Simulation summary

compound  space group  case  functional  result  experimental value
InCu₄Au  F4̄3m  -  hybrid DFT (HSE06)  electronic density of states near the Fermi level (within about 0.2 eV) 0.336 states/eV per atom  -
HfTa3CN3  P3m1  -  WC  electronic density of states near the Fermi level (within about 0.2 eV) 0.372 states/eV per atom  -
rhombohedral V₂O₃  -  uniaxial strain ε = +2.4% along [0001]  DFT (PBEsol)  electronic density of states near the Fermi level (within about 0.2 eV) 0.325 states/eV per atom; largest local spin magnetic moment μ_spin 0.868 μB  unstrained V2O3 (R-3c): ordered moment = 1.2 μB (for V)
WNbSiC₃  P3m1  ε_biax = +1.6% in the (101̄0) plane, all other strains zero  DFT (LDA)  electronic density of states near the Fermi level (within about 0.2 eV) 0.462 states/eV per atom; energy relative to the unstrained structure 11.07 meV atom⁻¹; mean in-plane stress σ∥ (positive = tensile) 8.607 GPa  -
Ag₂Au₄La  I4/mmm  -  WC  electronic density of states near the Fermi level (within about 0.2 eV) 0.519 states/eV per atom  -
Zr₂S₃Te  P3m1  ε_biax = -1% in the (0001) plane  TM  electronic density of states near the Fermi level (within about 0.2 eV) 0.246 states/eV per atom  -
Ni₅Ti  Cmmm  uniaxial strain ε = -3% along [001]  r2SCAN+rVV10  electronic density of states near the Fermi level (within about 0.2 eV) 1.010 states/eV per atom; energy relative to the unstrained structure 4.841 meV atom⁻¹; uniaxial stress (+ tensile, − compressive) -4.629 GPa  -
Sn₄CuPd₂  R3̄m  ε_biax = +1.6% in the (101̄0) plane, all other strains zero  hybrid DFT (HSE06)  electronic density of states near the Fermi level (within about 0.2 eV) 0.298 states/eV per atom; energy relative to the unstrained structure 6.231 meV atom⁻¹; mean in-plane stress σ∥ (positive = tensile) 2.881 GPa  -
NiPtZnTa  I4̄m2  -  DFT (LDA)  electronic density of states near the Fermi level (within about 0.2 eV) 0.649 states/eV per atom; mean carrier speed at the Fermi energy 3.004 10⁵ m/s  -
TaSi₂  Cmcm  -  hybrid DFT (HSE06)  electronic density of states near the Fermi level (within about 0.2 eV) 0.323 states/eV per atom  -
PdCo₃Fe₂  P4mm  -  DFT (PBEsol)  electronic density of states near the Fermi level (within about 0.2 eV) 0.903 states/eV per atom; spin polarization near EF -67.74 %; Hill shear modulus 82.38 GPa; modulus of elasticity (Hill average) 218.9 GPa; elastic constant C11 304.9 GPa; elastic constant C12 139.3 GPa  -
WCo5  P-62m  -  AM05  electronic density of states near the Fermi level (within about 0.2 eV) 1.149 states/eV per atom; spin polarization near EF -22.53 %; largest local spin magnetic moment μ_spin 0.832 μB  -
β-MoB  Cmcm  ε_biax = -0.8% in the (001) plane  revTPSS  electronic density of states near the Fermi level (within about 0.2 eV) 0.434 states/eV per atom; mean carrier speed at the Fermi energy 5.990 10⁵ m/s  -
Sn₃ZnRu₄La₂  P4̄m2  -  r2SCAN+SOC  electronic density of states near the Fermi level (within about 0.2 eV) 0.446 states/eV per atom  -
NiPd₄  I4/mmm  uniaxial strain ε = +2% along [110]  r2SCAN-L  electronic density of states near the Fermi level (within about 0.2 eV) 1.274 states/eV per atom; spin polarization near EF -44.85 %; largest local spin magnetic moment μ_spin 0.952 μB  -
Mo₇W  I4/mmm  -  MS-PBEl  electronic density of states near the Fermi level (within about 0.2 eV) 0.544 states/eV per atom  -